With TPSS, we obtain for TaVTeSe$_7$ (space group P1) (remark: doubtful: it includes the strain energy of another functional's geometry) a formation energy referenced to the P422 phases of TaVTe$_8$ and TaVSe$_8$ of -0.053 meV atom⁻¹.